{"compound": "monoclinic CdBiAs", "space_group": "#12", "method": "r2SCAN+rVV10", "atomic volume [Å³ per atom]": 26.1}
{"compound": "orthorhombic BiSc4Se3", "space_group": "#47", "method": "r2SCAN+rVV10", "bulk modulus K [GPa]": 82}